With hybrid DFT (HSE06), we obtain for Ga on As's site next to a vacancy of As in zinc-blende GaAs (F-43m) (remark: Ga_As–v_As(-3) can rearrange into a lower defect; Ga_As–v_As can rearrange into a lower defect; v_As can rearrange into a lower defect) an Eb (Ga_As^{2-} + Va_As^{1-} -> (Ga_As-Va_As)^{3-}, isolated defects minus complex) of 0.08 eV.
With hybrid DFT (HSE06), we obtain for a (0 0 1)-oriented orthorhombic ordered Sb2Se1.5S1.5 surface (Pmc2_1, #26) (Se-terminated, with Sb beneath, from the bulk band edges) an electron affinity (EA) of 4.0 eV.